DFT results

- Au1 Cl2 Rb1 (P6₃/mmc): r2SCAN+rVV10 hole effective mass in the ab plane 12 m₀, effective hole mass along the crystallographic c axis 1.3 m₀
- Ge6 N14 Sr17 (P-1): DFT (r2SCAN) m* of holes at 7° from the a-axis 0.91 m₀, valence-band hole effective mass at an angle of 13° to c 3.3 m₀, effective mass of holes at 2° to the ac-plane normal 38 m₀
- S2 Tb1 Tl1 (R-3m): r2SCAN+rVV10 hole effective mass in the ab plane 0.58 m₀, effective hole mass along the crystallographic c axis 0.20 m₀
- Cu2 O2 Pb1 (C2/c): DFT (r2SCAN) m_h at 8° to the (001) plane normal 1.2 m₀, m* of holes at 8° from the a-axis 3.3 m₀, hole effective mass along the b axis 5.1 m₀
- C₁₂H₁₂FeO₆ (P2₁/c): r2SCAN+rVV10 effective mass of holes in the [10−1] direction 0.52 m₀, hole effective mass along the b axis 2.6 m₀, m_h at 30° to the (001) plane normal 44 m₀
- Br6 In2 Mg1 Mn1 (P-1): r2SCAN+U+rVV10 hole mass 12° off [101] 1.7 m₀, hole mass 8° off [110] 2.1 m₀, hole mass 12° off [011] 3.5 m₀
- In2 Ir1 O6 (Pnnm): DFT (r2SCAN) hole effective mass along the b axis 6.4 m₀, hole eff. mass (a direction) 7.7 m₀, effective hole mass along the crystallographic c axis 9.1 m₀
- I1 La1 Ni1 O6 (P312): DFT (r2SCAN) hole effective mass in the ab plane 7.6 m₀, effective hole mass along the crystallographic c axis 49 m₀
- Bi6 O12 U1 (R-3): DFT (r2SCAN) hole effective mass in the ab plane 1.9 m₀, effective hole mass along the crystallographic c axis 1.2 m₀
- Bi1 Br6 Y1 (C2): r2SCAN+rVV10 effective mass of holes at 2° to the bc-plane normal 1.3 m₀, valence-band hole effective mass at an angle of 2° to c 2.4 m₀, hole effective mass along the b axis 3.0 m₀
- F6 Ge1 K1 Na1 (Pnma): DFT (r2SCAN) hole effective mass along the b axis 7.4 m₀, hole eff. mass (a direction) 22 m₀, effective hole mass along the crystallographic c axis 29 m₀
- CsCaTbBr6 (P-31c): r2SCAN+rVV10 hole effective mass in the ab plane 4.4 m₀, effective hole mass along the crystallographic c axis 7.8 m₀
- Ag2AuNpO6 (C2/m): DFT (r2SCAN) hole mass 15° off [101] 1.6 m₀, hole effective mass along the b axis 1.9 m₀, valence-band hole effective mass at an angle of 20° to c 7.2 m₀
- C₁₀H₁₈O₁₀Sr (P-1): r2SCAN+rVV10 hole eff. mass (a direction) 2.7 m₀
- Li4 O6 Sb1 Tl1 (C2): DFT (r2SCAN) effective hole mass along the crystallographic c axis 2.0 m₀, hole effective mass along the b axis 2.5 m₀, effective mass of holes normal to the (100) plane 4.5 m₀
- Ba1 F1 O2 Sb1 (Cmcm): DFT (r2SCAN) effective hole mass along the crystallographic c axis 2.0 m₀, hole eff. mass (a direction) 9.7 m₀, hole effective mass along the b axis 34 m₀